Crystal & Space group & Case & Method & Remark & Result \\
\hline
LiNbO3-type ZnSnO$_3$ & - & - & G0W0@r2SCAN (with r2SCAN's spin-orbit coupling added) & - & calculated smallest direct gap from G0W0 with spin-orbit coupling 3.56 eV; calculated G₀W₀+SOC gap difference E$_g$(direct) − E$_g$(fundamental) 0.00 eV \\
cesium indium zirconium telluride (CsInZrTe$_3$) & P2$_1$/c, #14 & - & r2SCAN meta-GGA & - & mass density 5.15 g cm⁻³; cohesive energy 3.58 eV per atom; total DOS at the Fermi energy 0.17 per eV per atom \\
Ba2Zn2BrF7 & P21/m & (111) surface & r2SCAN meta-GGA & - & surface energy 0.46 J m-2 \\
(11$\bar{1}$)-oriented MnGeO$_4$ surface & P2/c, #13 & - & r2SCAN meta-GGA & - & surface energy 1.55 J m-2 \\
yttrium bismuth telluride (Y$_2$Bi$_3$Te) & P4mm, #99 & - & r2SCAN meta-GGA & - & mass density 8.51 g cm⁻³; energy relative to competing phases 128 meV atom⁻¹; cohesive energy 3.74 eV per atom; total DOS at the Fermi energy 0.66 per eV per atom \\
Zn4As8O7 & P3 & - & r2SCAN+rVV10 & - & G-modulus 15 GPa; modulus of elasticity 38 GPa \\
titanium nitride (Ti$_8$N$_7$) & Fmmm, #69 & - & r2SCAN meta-GGA & - & enthalpy of formation -1.87 eV per atom \\
titanium molybdenum nitride (TiMoN$_2$) & R$\bar{3}$m, #166 & - & r2SCAN meta-GGA & - & enthalpy of formation -1.08 eV per atom \\
K$_5$V$_{10}$O$_{27}$F & Pm, #6 & gap: HSE06, wavelength: 589, thickness: 500 & r2SCAN with independent particles and HSE06's gap, at long wavelengths & - & long-wavelength refractive index (IPA) 2.01; IPA birefringence Δn(0) in the static limit 0.086 \\
LuWB4 & Pbam & - & r2SCAN with the gap of HSE06, with independent particles & - & optical constant k of the film at 248 nm 2.00; film RI at 248 nm 2.69 \\
ZnSnO2F2 & Pmmm & - & r2SCAN meta-GGA & - & enthalpy of formation -2.17 eV per atom \\
zirconium niobium nitride (ZrNb$_3$N$_3$) & Pm$\bar{3}$m, #221 & (100) slab & DFT (PBEsol) & - & surface energy 1.87 J m-2 \\
SnBrF & P212121 & (001) surface & r2SCAN meta-GGA & - & valence band maximum below the vacuum level 6.59 eV \\
CaYPd6B & F-43m & - & r2SCAN meta-GGA & - & V/N 15.9 Å³ per atom \\
Ge$_{19}$S$_{22}$ & Amm2, #38 & - & r2SCAN+D4 & - & enthalpy of formation -0.29 eV per atom \\
iron gallium rhodium oxide (FeGaRh$_2$O$_6$) & Pc, #7 & - & r2SCAN+U with independent particles and r2SCAN+U's gap, where absorption reaches 1 per μm & by direct transitions alone, 0.17 eV above the indirect gap & absorption onset (α = 1 μm⁻¹) 1.56 eV \\